crystal	theory	remark	AF thermal conductivity at 300 K [W m⁻¹ K⁻¹]	thermal diffusivity α at 300 K [mm²/s]
a-Ge₀.₀₇Se₀.₉₃	r²SCAN+rVV10	a learned potential made the glass; this method failed its lab check; its conductivities tend to be low	0.133	0.105
a-In₀.₁₈Ge₀.₃Te₀.₅₂	r²SCAN+rVV10	a learned potential made the glass; this method failed its lab check; its conductivities tend to be low	0.158	0.125